HSE06-D3(BJ) on r2SCAN+rVV10 geometries gives AbA/BcB/CaC/AbA/BcB/CaC/AbA-stacked 7-layer MoSe2 (anion positions in capital letters, lowest atomic plane first) (remark: not checked against measurements) an electrostatic potential step (vacuum above minus below) of -288.5 mV and an out-of-plane 2D polarization (positive upward) of -2.554 pC/m.
optB86b-vdW gives a vdW bilayer of InSe with zero twist angle and AbbA BccB stacking (layers pressed together at 8 GPa, registry given from bottom to top, anions as capital letters) (remark: not checked against measurements) an electrostatic potential step (vacuum above minus below) of -10.3 mV, an interlayer shear mode of rigid layers of 31.1 cm-1, an interlayer breathing mode of rigid layers of 52.2 cm-1 and a mean electrostatic potential at the upper layer's atoms minus the lower's of -5.2 mV.
optB86b-vdW gives a bilayer of MoSSe (S-Mo-Se from the bottom) on WSe2 midway between AbA BaB and AbA CbC stacking (site order bottom to top, uppercase = anion, coherently strained layers) (remark: not checked against measurements) an electrostatic potential step (vacuum above minus below) of 610.1 mV.
rev-vdW-DF2 gives the SnS2 (top)/GaS (bottom) bilayer with antiparallel orientation and AbbA BaC stacking (site order bottom to top, uppercase = anion, coherently strained layers) (remark: not checked against measurements) an electrostatic potential step (vacuum above minus below) of -60.4 mV, an interlayer shear mode of rigid layers of 16.8 cm-1 and an interlayer breathing mode of rigid layers of 32.0 cm-1.
HSE06-D3(BJ) on r2SCAN+rVV10 geometries gives monolayer H-MoSTe (Te-Mo-S from bottom to top) on monolayer WSe2 with AbA BaB stacking (site order bottom to top, uppercase = anion, coherently strained layers) (remark: not checked against measurements) an electrostatic potential step (vacuum above minus below) of -1542.5 mV.
HSE06-D3(BJ) on r2SCAN+rVV10 geometries predicts that a parallel bilayer of HfS2 on GaS in AbbA AbC stacking (site order bottom to top, uppercase = anion, coherently strained layers) (remark: not checked against measurements) has an electrostatic potential step (vacuum above minus below) of -74.3 mV.
rev-vdW-DF2 gives an antiparallel bilayer of GaSe-type AlTe on InSe in AbbA AccA stacking (site order bottom to top, uppercase = anion, coherently strained layers) (remark: not checked against measurements) an electrostatic potential step (vacuum above minus below) of 121.8 mV.
rev-vdW-DF2 predicts that a parallel bilayer of SnS2 on GaSe midway between AbbA BcA and AbbA CaB stacking (site order bottom to top, uppercase = anion, coherently strained layers) (remark: not checked against measurements) has an electrostatic potential step (vacuum above minus below) of -112.0 mV.
rev-vdW-DF2 predicts that parallel-stacked bilayer MoS2 in AbA BcB registry (layers pressed together at 1 GPa, registry given from bottom to top, anions as capital letters) (remark: not checked against measurements) has an electrostatic potential step (vacuum above minus below) of -77.8 mV, an interlayer shear mode of rigid layers of 26.4 cm-1, an interlayer breathing mode of rigid layers of 43.8 cm-1, a splitting of the top two valence bands at K of 85 meV and a mean electrostatic potential at the upper layer's atoms minus the lower's of -75.4 mV.
rev-vdW-DF2 predicts that parallel-stacked bilayer WS2 in AbA BcB registry (layers pressed together at 4 GPa, registry given from bottom to top, anions as capital letters) (remark: not checked against measurements) has an electrostatic potential step (vacuum above minus below) of -113.4 mV, an interlayer shear mode of rigid layers of 27.4 cm-1, an interlayer breathing mode of rigid layers of 47.2 cm-1, a splitting of the top two valence bands at K of 133 meV and a mean electrostatic potential at the upper layer's atoms minus the lower's of -111.6 mV.
optB86b-vdW predicts that a parallel bilayer of Bi2Se3 on InSe in AbbA AbCaB stacking (sites lettered from the bottom, anions in capitals, strained to a common lattice) (remark: not checked against measurements) has an electrostatic potential step (vacuum above minus below) of -25.4 mV.
HSE06-D3(BJ) on r2SCAN+rVV10 geometries gives a bilayer of H-WSTe (Te-W-S from the bottom) on WSe2 in AbA AcA stacking (sites lettered from the bottom, anions in capitals, strained to a common lattice) (remark: not checked against measurements) an electrostatic potential step (vacuum above minus below) of -1476.3 mV.